compound	space group	functional	net magnetic moment μ [Bohr magnetons per atom]
YPdSn	P-62m	r²SCAN	0.0
orthorhombic Re3BC	No. 63	r²SCAN	0.0
monoclinic KSbS2	No. 15	HSE06+D3	0.0
rhombohedral lithium copper selenide (LiCu3Se3)	No. 166	r2SCAN+rVV10	0.0
Cs3OI	P63/mmc	r2SCAN+rVV10	0.0
hexagonal LaHg3 intermetallic	No. 194	r²SCAN	0.0
TlAuS	Pnma	r2SCAN+rVV10	0.0
trigonal magnesium niobium cobalt antimonide (MgNb2Co3Sb3)	No. 156	GGA-PBE	0.0
cubic titanium selenide (TiSe)	No. 221	GGA-PBE	0.0
orthorhombic cesium calcium cadmium selenide (Cs4CaCdSe4)	No. 23	r2SCAN+rVV10	0.0
orthorhombic hafnium zirconium iodide (HfZrI6)	No. 31	r2SCAN+rVV10	0.0
Cs8Fe2O3Te4	P-3m1	r2SCAN+rVV10	0.0